Crystal, Symmetry, System, Theory, Remark, Result, experiment
BaB2SiSe6, P1, -, DFT-r2SCAN, -, m_e* 0.52 m₀, -
KLiSO4, F-43m, -, DFT-PBEsol, -, bulk modulus B 42 GPa, -
Ni4BC, "P4/mmm, tetragonal", -, PET-OMat-S (machine-learned potential), -, elastic stiffness c44 27.78 GPa; Voigt-Reuss-Hill Poisson ratio ν_VRH 0.359, -
La3CoSb, Pm-3m, -, MACE-MPA-0 (machine-learned potential), -, "polycrystalline shear modulus in the Voigt-Reuss-Hill approximation 15.82 GPa; Hill Young's modulus E_H 42.59 GPa; Voigt-Reuss-Hill Poisson ratio ν_VRH 0.346; longitudinal sound velocity v_l (polycrystalline) 3.130 km s⁻¹; speed of sound (shear waves, polycrystal) 1.517 km s⁻¹; Debye temperature from elastic constants 165.5 K", -
La2PdSi3, "Pmm2, orthorhombic", -, TASK, -, density of states N(E) averaged over approximately E_F ± 0.2 eV 0.300 states/eV per atom, -
CsK2Na2H5, C2/m, -, DFT-r2SCAN, -, volume per atom 21.9 A^3/atom, -
CaMgLuWO6, Cm, on the lattice of CaMgScWO6, r²SCAN+D3(BJ), -, density of states N(E) averaged over approximately E_F ± 0.2 eV 0.462 states/eV per atom, -
SrCaBi4O8, "Cm, monoclinic", "biaxial ε_∥ = +2.4%, (100) plane", MGGAC, -, calculated smallest valence-to-conduction band gap at the same k-point 3.482 eV, -
Be4Se3O, P-43m, -, DFT-PBEsol, -, static dielectric constant ε_0 9.8, -
MgAg2SnS4, "I-42m, tetragonal", -, DFT-HSE06, -, calculated smallest valence-to-conduction band gap at the same k-point 1.637 eV, -
WAlO4, Cmmm, -1.5% uniaxial strain along [001], DFT (LDA), -, calculated band-gap energy 0.00 eV, -
brookite TiO2, -, under uniaxial strain of -0.8% in the [001] direction, r²SCAN+D3(BJ)-ATM, -, "softest optical mode frequency at q = 0 (negative if unstable) 124.3 cm⁻¹; orientationally averaged electronic relative permittivity ε_r,∞ 6.382; polarization-averaged long-wavelength refractive index 2.526", "unstrained TiO2 (brookite, Pbca): refractive index = 2.583 (single crystal, lower of two listed indices); unstrained TiO2 (rutile, P42/mnm): electronic permittivity = 7.37 (weighted mean over directions)"
Hf3SnO8, "P-43m, cubic", -, DFT-PBEsol, doubtful, "direction-averaged lattice contribution to the thermal conductivity at 300 K 4.069 W/m-K; κ_l,avg (300 K, no isotope scattering) 4.077 W/m-K", -
MgCuTe2, "Amm2, orthorhombic", -, DFT-r2SCAN, -, E_f -0.39 eV per atom, -
Ba2IrZnO6, "Fm-3m, cubic", "biaxial ε_∥ = +2%, (001) plane", PBEsol+SOC, not the ground state, net spin moment 0.18 μB/atom, -
ordered Sn0.2Ge0.1Si0.7, "Imm2, orthorhombic", -, PET-OMat-S (machine-learned potential), -, E_f 0.10 eV per atom, -